Calculated properties

* NbWMo₂S₈ in P1, neutral vacant S site (Va_S) (site 3 of 8), 24-atom cell: r2SCAN+D3(BJ) average outward breathing displacement of the defect's nearest neighbours -0.024 Å, maximum change in position of a host atom 0.037 Å
* In₂Al₃P₅ in Cm, neutral Al-on-In antisite defect (Al_In) (site 1 of 2), 30-atom cell: DFT (PBEsol) average outward breathing displacement of the defect's nearest neighbours -0.135 Å, maximum change in position of a host atom 0.148 Å
* Sn₃SiGe₄ in P3m1, neutral vacant Sn site (Va_Sn) (site 3 of 3), 32-atom cell: DFT (PBE) average outward breathing displacement of the defect's nearest neighbours -0.412 Å, maximum change in position of a host atom 0.543 Å
* A-type La₂O₃, neutral vacant O site (Va_O) (4-fold site), under +1.5% of biaxial strain in the (0001) plane, 30-atom cell: DFT (PBEsol) average outward breathing displacement of the defect's nearest neighbours 0.076 Å, maximum change in position of a host atom 0.092 Å